| formula | space group | case | theory | remark | ¹⁷O isotropic hyperfine coupling constant [MHz] | ¹⁷O anisotropic HFCC A_aniso (A∥ = A_iso + 2A_aniso) [MHz] | ¹⁷O nuclear quadrupole coupling e²Qq/h [MHz] | Voronoi spin population of the atom [electrons] |
|---|---|---|---|---|---|---|---|---|
| cubic MgO | Fm-3m, cubic | gallium–titanium defect pair (Ga_{Mg}–Ti_{Mg}), charge 0, spin 1/2, about C2v symmetry, nucleus: O with 1 Ga at 2.08 Å and 5 Mg at 2.12 to 2.15 Å, 4.35 Å from the atom with the most spin, mean of 2 alike | PBEsol on HSE06 geometries | this charge is never the stable one | 11.5 | 1.08 | -1.91 | -0.009 |